LDA predicts that CaBi2S3O [#8] has a volume per atom of 23.8 Å³/atom.